compound & symmetry & system & functional & remark & result \\
\hline
RuCl4 adsorbed on Ru(0001) & - & - & detailed balance with unit sticking on r2SCAN+rVV10//rev-vdW-DF2 & the same calculation in rev-vdW-DF2 missed its lab check on binding energies; may be bound too weakly, as this method favours another spin & log10 of the desorption rate constant in s⁻¹ (200 °C) -52.7; log10 of the desorption rate constant in s⁻¹ (300 °C) -40.4; log10 of the desorption rate constant in s⁻¹ (400 °C) -31.8 \\
gas-phase dissociation Zr(NEt2)2⁺ (rearranged) → Zr(NEt2)⁺ (rearranged) + NEt2 & - & - & ωB97M-V//ωB97X-D3(BJ) & not checked against measurements & dissociation energy at 0 K 4.34 eV \\
pristine m-WO3(001) & - & ordered monolayer of the alcohol C10H5F17O (R-OH → RO* + H*, R = 1H,1H,2H,2H-perfluorodecyl, H* on a surface anion), surface density 3.69 molecules per nm², 2 in each cell & rev-vdW-DF2 & this kind of calculation missed its lab check; protons moved, so the layer isn't quite the equation's product & monolayer thickness (from the uncoated surface's top atom to the molecules', not counting H) 12.8 Å \\
aqueous half-reaction [Cu(C3H6NO2)(H2O)4]⁺ + e⁻ ⇌ [Cu(C3H6NO2)(H2O)] + 3 H2O & - & ligand, in any protonation state: L-alaninate & LC-ωPBE-D3(BJ)/SMD//B3LYP-D4 with no outer waters and a literature proton hydration energy & the same calculation in ωB97M-V/SMD missed its lab check; the method's mean absolute error on like measurements is 0.44 V & standard reduction potential vs SHE 0.38 V \\
Al/Rh-terminated RhAl(110) with adsorbed CH3C(CH2)CH3 & - & - & detailed balance with unit sticking on rev-vdW-DF2 & this method missed its lab check on binding energies & log10 of the desorption rate constant in s⁻¹ (200 °C) 8.1; log10 of the desorption rate constant in s⁻¹ (300 °C) 9.6; log10 of the desorption rate constant in s⁻¹ (400 °C) 10.7 \\
amorphous SiO2 with 4.1 OH per nm² & - & C atom (in a molecule with no bond to the surface; bonded to 2 C and F; one of 2 alike) of intact adsorbed hexafluorobutadiene, coverage 0.69 per nm² & HSE06 ΔSCF on r2SCAN+rVV10 geometries & not checked against measurements; one small patch, and a learned potential made the glass; the surface is metastable, as it has a lower form & core-level C 1s binding-energy shift (relative to C bonded to 2 C and F in gaseous C4F6) -0.77 eV \\
F/Si(100)-(2×1) with F-Si-Si-F dimers & - & etch step F2(g) → F (on a further Si) + F (on the site's neighbour Si and the site's own Sn), with the surface's Si-Sn (the named bond) parted (the first reaction of F2 near the Sn-Si back bond of (*Si)2SnF2; once the site has reacted with 1 F2; Sn in place of the reacting Si atom), simulation box with 1.18 nm² in-plane area & r2SCAN+rVV10 & not checked against measurements & adsorption energy before reaction (negative if bound) -0.20 eV; reaction energy (from the separated reactants to the product) -5.85 eV \\
monoclinic HfO2 & P21/c & Cd on Hf's site, in its lowest form at each charge & DD-r2SCAN & not checked against measurements & lowest principal value of the elastic dipole (positive if it expands the crystal) (charge 0) 4.0 eV; middle principal value of the elastic dipole (positive if it expands the crystal) (charge 0) 12.1 eV; highest principal value of the elastic dipole (positive if it expands the crystal) (charge 0) 15.5 eV \\